Compound & Symmetry & Case & Functional & Remark & Result \\
\hline
Al$_{2}$O$_{3}$ on GaAs(001) (Ga-term.) & - & As atom (bonded to 1 Mg at 2.48 Å, 2 Ga at 2.48 to 2.54 Å and 1 As at 2.53 Å; bonded to the added Mg; 2.2 Å into the GaAs from the interface) at a Ga dangling bond (backed by two As and one O) with Mg in place of the Ga (charge +2; 0.2 Å into the amorphous Al2O3 from the interface) in a stack & HSE06 hybrid DFT & one small model of the interface; includes a wider rearrangement of the stack; atoms move off their sites; the defect has rebonded away from its first site & IAO partial charge on As in the ground state -0.33 e \\
zinc-blende CdTe & F-43m & Cl on Te's site next to interstitial H, charge 0, atom: Cl with 3 Cd at 2.62 to 3.22 Å, part of the defect & r²SCAN ΔSCF & such values missed their lab check, which had only other elements & ΔE$_{B}$(Cl 2p) relative to Cl_Te (q = +1) -0.75 eV; Cl 2p initial-state CLS vs. Cl_Te (q = +1) -0.92 eV; final-state contribution to the Cl 2p core-level shift relative to Cl on the Te site in charge state +1 0.17 eV \\